Calculated properties

Co2CrGe (P63/mmc), double counting: fixed, bands: pbesol, kelvin: 600 by PBEsol+DMFT at 600 K with a fixed double counting, paramagnetic => DMFT gap in the paramagnetic phase 0.0 eV, DMFT long-time local moment along one axis in the paramagnetic state, maximum over sites 2.17 μ_B, largest DMFT instantaneous on-site magnetic moment (z component) 2.96 μ_B
monoclinic Li$_2$Ti$_3$VN$_6$ (C2/m, no. 12), double counting: following, bands: pbesol, kelvin: 600 by PBEsol+DMFT at 600 K, paramagnetic => DMFT gap in the paramagnetic phase 0.0 eV, mass renormalisation factor within DMFT 1.19, DMFT Sommerfeld coefficient per mole of formula units 8.0 mJ/(mol K²), DMFT long-time local moment along one axis in the paramagnetic state, maximum over sites 0.24 μ_B, largest DMFT instantaneous on-site magnetic moment (z component) 1.62 μ_B
CsCl-type HfCo, double counting: fixed, bands: pbesol, kelvin: 600 by PBEsol+DMFT at 600 K with a fixed double counting, paramagnetic => DMFT gap in the paramagnetic phase 0.0 eV, mass renormalisation factor within DMFT 1.73, DMFT Sommerfeld coefficient per mole of formula units 8.7 mJ/(mol K²), DMFT long-time local moment along one axis in the paramagnetic state, maximum over sites 0.49 μ_B, largest DMFT instantaneous on-site magnetic moment (z component) 1.49 μ_B
rhombohedral Sr$_9$Mo$_7$O$_{24}$ (R$\bar{3}$, no. 148), double counting: fixed, bands: r2scan, kelvin: 600 by r2SCAN+DMFT at 600 K with a fixed double counting, paramagnetic => DMFT gap in the paramagnetic phase 0.0 eV, DMFT long-time local moment along one axis in the paramagnetic state, maximum over sites 1.40 μ_B, largest DMFT instantaneous on-site magnetic moment (z component) 2.06 μ_B
monoclinic FePtSi$_2$ (P2$_1$/m, no. 11), j: 0.4, double counting: fixed, bands: pbesol, kelvin: 600 by PBEsol+DMFT at 600 K with J = 0.4 eV and a fixed double counting, paramagnetic => DMFT gap in the paramagnetic phase 0.0 eV, mass renormalisation factor within DMFT 1.80, DMFT Sommerfeld coefficient per mole of formula units 18.9 mJ/(mol K²), DMFT long-time local moment along one axis in the paramagnetic state, maximum over sites 0.40 μ_B, largest DMFT instantaneous on-site magnetic moment (z component) 1.57 μ_B
tetragonal Ca$_2$LuY$_2$Co$_5$C$_5$ (P$\bar{4}$m2, no. 115), double counting: fixed, bands: r2scan, kelvin: 600 by r2SCAN+DMFT at 600 K with a fixed double counting, paramagnetic => DMFT gap in the paramagnetic phase 0.0 eV, DMFT long-time local moment along one axis in the paramagnetic state, maximum over sites 0.68 μ_B, largest DMFT instantaneous on-site magnetic moment (z component) 1.50 μ_B
rhombohedral Mg$_4$Hf$_3$VN$_8$ (R$\bar{3}$m, no. 166), j: 0.1, double counting: fixed, bands: r2scan, kelvin: 600 by r2SCAN+DMFT at 600 K with J = 0.1 eV and a fixed double counting, paramagnetic => DMFT gap in the paramagnetic phase 0.0 eV, DMFT long-time local moment along one axis in the paramagnetic state, maximum over sites 0.66 μ_B, largest DMFT instantaneous on-site magnetic moment (z component) 1.55 μ_B
orthorhombic CoPd$_5$Ge$_3$ (Pmm2, no. 25), double counting: fixed, bands: r2scan, kelvin: 600 by r2SCAN+DMFT at 600 K with a fixed double counting, paramagnetic => DMFT gap in the paramagnetic phase 0.0 eV, DMFT long-time local moment along one axis in the paramagnetic state, maximum over sites 1.55 μ_B, largest DMFT instantaneous on-site magnetic moment (z component) 1.83 μ_B
Fe2Co3Sn (C2/m) by PBEsol+DMFT at 600 K with a fixed double counting, paramagnetic => DMFT gap in the paramagnetic phase 0.0 eV, largest DMFT instantaneous on-site magnetic moment (z component) 2.49 μ_B, DMFT long-time local moment along one axis in the paramagnetic state, maximum over sites 2.13 μ_B
monoclinic VMo$_2$S$_4$ (C2/m, no. 12), double counting: fixed, kelvin: 600 by PBEsol+DMFT at 600 K with a fixed double counting, paramagnetic => DMFT gap in the paramagnetic phase 0.0 eV, DMFT persistent local moment 2.60 μ_B, instantaneous local moment from dynamical mean-field theory 2.87 μ_B
MnNb6O4 (P4/mmm), double counting: following, bands: r2scan, kelvin: 600 by r2SCAN+DMFT at 600 K, paramagnetic => DMFT gap in the paramagnetic phase 0.0 eV, DMFT long-time local moment along one axis in the paramagnetic state, maximum over sites 3.19 μ_B, largest DMFT instantaneous on-site magnetic moment (z component) 3.50 μ_B
hexagonal Fe$_6$Si$_2$B (P$\bar{6}$2m, no. 189) by r2SCAN+DMFT at 600 K with a fixed double counting, paramagnetic => DMFT gap in the paramagnetic phase 0.0 eV, instantaneous local moment from dynamical mean-field theory 2.05 μ_B, DMFT persistent local moment 1.35 μ_B
NbCrMnAl5 (I4mm), double counting: fixed, bands: pbesol, kelvin: 600 by PBEsol+DMFT at 600 K with a fixed double counting, paramagnetic => DMFT gap in the paramagnetic phase 0.0 eV, DMFT long-time local moment along one axis in the paramagnetic state, maximum over sites 2.41 μ_B, largest DMFT instantaneous on-site magnetic moment (z component) 2.97 μ_B
SrCaFe3RuSi4 (P4/nmm), double counting: fixed, bands: r2scan, kelvin: 600 by r2SCAN+DMFT at 600 K with a fixed double counting, paramagnetic => DMFT gap in the paramagnetic phase 0.0 eV, mass renormalisation factor within DMFT 1.35, DMFT Sommerfeld coefficient per mole of formula units 18.5 mJ/(mol K²), DMFT long-time local moment along one axis in the paramagnetic state, maximum over sites 0.31 μ_B, largest DMFT instantaneous on-site magnetic moment (z component) 1.66 μ_B
Fe5B3 (I4/mcm), double counting: fixed, bands: r2scan, kelvin: 600 by r2SCAN+DMFT at 600 K with a fixed double counting, paramagnetic => DMFT gap in the paramagnetic phase 0.0 eV, DMFT long-time local moment along one axis in the paramagnetic state, maximum over sites 0.90 μ_B, largest DMFT instantaneous on-site magnetic moment (z component) 1.93 μ_B
Mg3Co2Ru (Fd-3m), double counting: fixed, bands: r2scan, kelvin: 600 by r2SCAN+DMFT at 600 K with a fixed double counting, paramagnetic => DMFT gap in the paramagnetic phase 0.0 eV, mass renormalisation factor within DMFT 1.50, DMFT Sommerfeld coefficient per mole of formula units 24.7 mJ/(mol K²), DMFT long-time local moment along one axis in the paramagnetic state, maximum over sites 0.36 μ_B, largest DMFT instantaneous on-site magnetic moment (z component) 1.44 μ_B
Ti2NbCr3Ge3 (Amm2), double counting: fixed, bands: r2scan, kelvin: 600 by r2SCAN+DMFT at 600 K with a fixed double counting, paramagnetic => DMFT gap in the paramagnetic phase 0.0 eV, DMFT long-time local moment along one axis in the paramagnetic state, maximum over sites 1.27 μ_B, largest DMFT instantaneous on-site magnetic moment (z component) 2.36 μ_B
Zr2Nb4Mn7 (R-3m), double counting: fixed, bands: pbesol, kelvin: 600 by PBEsol+DMFT at 600 K with a fixed double counting, paramagnetic => DMFT gap in the paramagnetic phase 0.0 eV, mass renormalisation factor within DMFT 1.57, DMFT Sommerfeld coefficient per mole of formula units 66.0 mJ/(mol K²), DMFT long-time local moment along one axis in the paramagnetic state, maximum over sites 0.66 μ_B, largest DMFT instantaneous on-site magnetic moment (z component) 2.15 μ_B
tetragonal NdCoGe (P4/nmm, no. 129), double counting: fixed, bands: pbesol, kelvin: 600 by PBEsol+DMFT at 600 K with a fixed double counting, paramagnetic (remark: 4f levels left out; 4f moments left out) => DMFT gap in the paramagnetic phase 0.0 eV, mass renormalisation factor within DMFT 2.10, DMFT Sommerfeld coefficient per mole of formula units 18.8 mJ/(mol K²), DMFT long-time local moment along one axis in the paramagnetic state, maximum over sites 0.60 μ_B, largest DMFT instantaneous on-site magnetic moment (z component) 1.53 μ_B
rhombohedral Ti$_4$C$_3$N (R$\bar{3}$m, no. 166) by r2SCAN+DMFT at 600 K with a fixed double counting, paramagnetic => DMFT gap in the paramagnetic phase 0.0 eV, mass renormalisation factor within DMFT 1.08, DMFT Sommerfeld coefficient per mole of formula units 3.6 mJ/(mol K²), largest DMFT instantaneous on-site magnetic moment (z component) 1.48 μ_B, DMFT long-time local moment along one axis in the paramagnetic state, maximum over sites 0.00 μ_B
rhombohedral Ti$_2$Te$_3$ (R$\bar{3}$c, no. 167), double counting: fixed, bands: r2scan, kelvin: 600 by r2SCAN+DMFT at 600 K with a fixed double counting, paramagnetic => DMFT gap in the paramagnetic phase 0.0 eV, mass renormalisation factor within DMFT 1.41, DMFT Sommerfeld coefficient per mole of formula units 19.5 mJ/(mol K²), DMFT long-time local moment along one axis in the paramagnetic state, maximum over sites 0.38 μ_B, largest DMFT instantaneous on-site magnetic moment (z component) 1.61 μ_B
tetragonal Co$_3$Ni$_2$Rh$_6$Be$_2$Al$_3$ (P4/mmm, no. 123), double counting: fixed, kelvin: 600 by PBEsol+DMFT at 600 K with a fixed double counting, paramagnetic => DMFT gap in the paramagnetic phase 0.0 eV, mass renormalisation factor within DMFT 2.70, DMFT Sommerfeld coefficient per mole of formula units 150.2 mJ/(mol K²), DMFT long-time local moment along one axis in the paramagnetic state, maximum over sites 1.12 μ_B, largest DMFT instantaneous on-site magnetic moment (z component) 1.69 μ_B
orthorhombic MnCo$_3$Ga$_{12}$ (Amm2, no. 38), double counting: fixed, bands: pbesol, kelvin: 600 by PBEsol+DMFT at 600 K with a fixed double counting, paramagnetic => DMFT gap in the paramagnetic phase 0.0 eV, mass renormalisation factor within DMFT 1.36, DMFT Sommerfeld coefficient per mole of formula units 27.6 mJ/(mol K²), DMFT persistent local moment 0.59 μ_B, instantaneous local moment from dynamical mean-field theory 1.97 μ_B
FePd3Al4 (Im-3m), double counting: fixed, bands: r2scan, kelvin: 600 by r2SCAN+DMFT at 600 K with a fixed double counting, paramagnetic => DMFT gap in the paramagnetic phase 0.0 eV, DMFT long-time local moment along one axis in the paramagnetic state, maximum over sites 0.90 μ_B
monoclinic Co$_3$Se$_4$, j: 0.7, double counting: fixed, bands: r2scan, kelvin: 600 by r2SCAN+DMFT at 600 K with J = 0.7 eV and a fixed double counting, paramagnetic => DMFT gap in the paramagnetic phase 0.0 eV, DMFT long-time local moment along one axis in the paramagnetic state, maximum over sites 0.70 μ_B, largest DMFT instantaneous on-site magnetic moment (z component) 1.45 μ_B
CrB-type MnB, j: 0.6, double counting: fixed, bands: r2scan, kelvin: 600 by r2SCAN+DMFT at 600 K with J = 0.6 eV and a fixed double counting, paramagnetic => DMFT gap in the paramagnetic phase 0.0 eV, DMFT long-time local moment along one axis in the paramagnetic state, maximum over sites 0.76 μ_B, largest DMFT instantaneous on-site magnetic moment (z component) 1.97 μ_B; vs experimental value: MnB (Pnma): band gap 0 eV (a metal, no gap)
MnVO$_3$-I, double counting: following, bands: pbesol, kelvin: 600 by PBEsol+DMFT at 600 K, paramagnetic => DMFT gap in the paramagnetic phase 0.6 eV, DMFT long-time local moment along one axis in the paramagnetic state, maximum over sites 4.79 μ_B, largest DMFT instantaneous on-site magnetic moment (z component) 4.81 μ_B
cubic Cu$_2$CoSn (Fm$\bar{3}$m, no. 225), double counting: fixed, kelvin: 600 by PBEsol+DMFT at 600 K with a fixed double counting, paramagnetic => DMFT gap in the paramagnetic phase 0.0 eV, mass renormalisation factor within DMFT 3.90, DMFT Sommerfeld coefficient per mole of formula units 46.5 mJ/(mol K²), DMFT long-time local moment along one axis in the paramagnetic state, maximum over sites 1.20 μ_B, largest DMFT instantaneous on-site magnetic moment (z component) 1.66 μ_B
Ti3CrMn2C (Fd-3m), double counting: fixed, bands: pbesol, kelvin: 600 by PBEsol+DMFT at 600 K with a fixed double counting, paramagnetic => DMFT gap in the paramagnetic phase 0.0 eV, mass renormalisation factor within DMFT 1.71, DMFT Sommerfeld coefficient per mole of formula units 30.5 mJ/(mol K²), DMFT long-time local moment along one axis in the paramagnetic state, maximum over sites 1.02 μ_B, largest DMFT instantaneous on-site magnetic moment (z component) 2.37 μ_B
tetragonal Th$_5$Fe$_4$OsC$_5$H$_5$ (P4$_2$/m, no. 84), double counting: fixed, bands: r2scan, kelvin: 600 by r2SCAN+DMFT at 600 K with a fixed double counting, paramagnetic => DMFT gap in the paramagnetic phase 0.0 eV, DMFT long-time local moment along one axis in the paramagnetic state, maximum over sites 0.80 μ_B, largest DMFT instantaneous on-site magnetic moment (z component) 1.91 μ_B
hexagonal Ni$_2$VSb (P6$_3$/mmc, no. 194), double counting: fixed, bands: r2scan, kelvin: 600 by r2SCAN+DMFT at 600 K with a fixed double counting, paramagnetic => DMFT gap in the paramagnetic phase 0.0 eV, DMFT long-time local moment along one axis in the paramagnetic state, maximum over sites 0.82 μ_B, largest DMFT instantaneous on-site magnetic moment (z component) 2.15 μ_B
rhombohedral BaMoO$_3$ (R$\bar{3}$m, no. 166), u: 4.0, double counting: following, bands: r2scan, kelvin: 600 by r2SCAN+DMFT at 600 K with U = 4 eV, paramagnetic => DMFT gap in the paramagnetic phase 0.0 eV, DMFT long-time local moment along one axis in the paramagnetic state, maximum over sites 0.54 μ_B, largest DMFT instantaneous on-site magnetic moment (z component) 1.74 μ_B